Calculated properties

* a shorted capacitor of polar (Pca21) Hf0.5Zr0.5O2 (001) on Ti-ended TiN(111) and under Ir(111), 8 cation planes thick, ordered alloy, rock-salt TiN and fcc Ir strained to fit the film, abrupt single-domain model, polarization counted from cubic fluorite, polarized toward the top interface, planes counted from the interface that the polarization points away from: r2SCAN+rVV10 (remark: not checked against measurements; the top electrode is strained by up to 6.9%) out-of-plane polar cation–anion displacement in cation layer 2 0.34 Å, out-of-plane polar cation–anion displacement in cation layer 3 0.35 Å, out-of-plane polar cation–anion displacement in cation layer 4 0.36 Å, out-of-plane polar cation–anion displacement in cation layer 5 0.37 Å, out-of-plane polar cation–anion displacement in cation layer 6 0.37 Å, out-of-plane polar cation–anion displacement in cation layer 7 0.38 Å
* shorted capacitor of polar (Pca21) Hf0.5Zr0.5O2 (001) on Ti-ended TiN(111) and under Al(111), 8 cation planes thick, ordered alloy, rock-salt TiN and fcc Al strained to fit the film, abrupt single-domain model, polarization counted from cubic fluorite, polarized toward the top interface, planes counted from the interface that the polarization points away from: r2SCAN+rVV10 (remark: not checked against measurements; the top electrode is strained by up to 6.9%; an electrode reconstructed) out-of-plane polar cation–anion displacement in cation layer 2 0.30 Å, out-of-plane polar cation–anion displacement in cation layer 3 0.31 Å, out-of-plane polar cation–anion displacement in cation layer 4 0.32 Å, out-of-plane polar cation–anion displacement in cation layer 5 0.32 Å, out-of-plane polar cation–anion displacement in cation layer 6 0.33 Å, out-of-plane polar cation–anion displacement in cation layer 7 0.33 Å
* polar Pca2_1 HfO2(001) slab between the (110) faces of two molybdenum electrodes shorted together, 8 cation planes thick, bcc Mo strained to fit the film, abrupt single-domain model, polarization counted from cubic fluorite, with 1 O added for each outermost cation at its top interface, polarized toward the top interface, planes counted from the interface that the polarization points away from: r2SCAN+rVV10 (remark: not checked against measurements) out-of-plane polar cation–anion displacement in cation layer 2 0.27 Å, out-of-plane polar cation–anion displacement in cation layer 3 0.29 Å, out-of-plane polar cation–anion displacement in cation layer 4 0.29 Å, out-of-plane polar cation–anion displacement in cation layer 5 0.29 Å, out-of-plane polar cation–anion displacement in cation layer 6 0.29 Å, out-of-plane polar cation–anion displacement in cation layer 7 0.29 Å
* shorted metal-ferroelectric-metal structure of Pca2_1 Hf0.5Zr0.5O2(001) with V-terminated VN(111) as top and bottom electrodes, 8 cation planes thick, ordered alloy, rock-salt VN strained to fit the film, abrupt single-domain model, polarization counted from cubic fluorite, polarized from bottom to top, with one O moved from the film's outermost layer into the electrode at the top interface, one per 79 Å², neutral cell, planes counted from the interface that the polarization points away from: r2SCAN+rVV10 (remark: not checked against measurements; an electrode reconstructed; the vacancy moved or changed its form; the defect may be spread over several sites) out-of-plane polar cation–anion displacement in cation layer 2 0.30 Å, out-of-plane polar cation–anion displacement in cation layer 3 0.31 Å, out-of-plane polar cation–anion displacement in cation layer 4 0.31 Å, out-of-plane polar cation–anion displacement in cation layer 5 0.32 Å, out-of-plane polar cation–anion displacement in cation layer 6 0.32 Å, out-of-plane polar cation–anion displacement in cation layer 7 0.32 Å
* a shorted capacitor of polar (Pca21) ZrO2 (001) between W(110) electrodes, 8 cation planes thick, bcc W strained to fit the film, abrupt single-domain model, polarization counted from cubic fluorite, with 1 O removed for each outermost cation at its top interface, polarized away from the top interface, planes counted from the interface that the polarization points away from: r2SCAN+rVV10 (remark: not checked against measurements) out-of-plane polar cation–anion displacement in cation layer 2 0.31 Å, out-of-plane polar cation–anion displacement in cation layer 3 0.31 Å, out-of-plane polar cation–anion displacement in cation layer 4 0.32 Å, out-of-plane polar cation–anion displacement in cation layer 5 0.32 Å, out-of-plane polar cation–anion displacement in cation layer 6 0.33 Å, out-of-plane polar cation–anion displacement in cation layer 7 0.33 Å
* polar Pca2_1 ZrO2(001) slab between the (0001) faces of two hafnium electrodes shorted together, 8 cation planes thick, hcp Hf strained to fit the film, abrupt single-domain model, polarization counted from cubic fluorite, planes counted from the interface that the polarization points away from: r2SCAN+rVV10 (remark: not checked against measurements) out-of-plane polar cation–anion displacement in cation layer 2 0.27 Å, out-of-plane polar cation–anion displacement in cation layer 3 0.28 Å, out-of-plane polar cation–anion displacement in cation layer 4 0.28 Å, out-of-plane polar cation–anion displacement in cation layer 5 0.28 Å, out-of-plane polar cation–anion displacement in cation layer 6 0.27 Å, out-of-plane polar cation–anion displacement in cation layer 7 0.19 Å
* shorted metal-ferroelectric-metal structure of Pca2_1 Hf0.5Zr0.5O2(001) with O-terminated RuO2(100) as top and bottom electrodes, 8 cation planes thick, ordered alloy, rutile RuO2 strained to fit the film, abrupt single-domain model, polarization counted from cubic fluorite, with 1/2 H added for each outermost cation at its top interface, polarized away from the top interface, planes counted from the interface that the polarization points away from: r2SCAN+rVV10 (remark: not checked against measurements) out-of-plane polar cation–anion displacement in cation layer 2 0.19 Å, out-of-plane polar cation–anion displacement in cation layer 3 0.23 Å, out-of-plane polar cation–anion displacement in cation layer 4 0.23 Å, out-of-plane polar cation–anion displacement in cation layer 5 0.23 Å, out-of-plane polar cation–anion displacement in cation layer 6 0.23 Å, out-of-plane polar cation–anion displacement in cation layer 7 0.22 Å
* short-circuited CoSi2(001)/Hf0.5Zr0.5O2(001)/CoSi2(001) capacitor with a ferroelectric Pca2_1 film and Si-terminated electrodes, 8 cation planes thick, ordered alloy, fluorite-type CoSi2 strained to fit the film, abrupt single-domain model, polarization counted from cubic fluorite, with 1/2 O removed and 1/2 N added for each outermost cation at its top interface, polarized toward the top interface, planes counted from the interface that the polarization points away from: r2SCAN+rVV10 (remark: not checked against measurements; the electrode is strained by up to 5.1%) out-of-plane polar cation–anion displacement in cation layer 2 0.30 Å, out-of-plane polar cation–anion displacement in cation layer 3 0.31 Å, out-of-plane polar cation–anion displacement in cation layer 4 0.31 Å, out-of-plane polar cation–anion displacement in cation layer 5 0.31 Å, out-of-plane polar cation–anion displacement in cation layer 6 0.31 Å, out-of-plane polar cation–anion displacement in cation layer 7 0.31 Å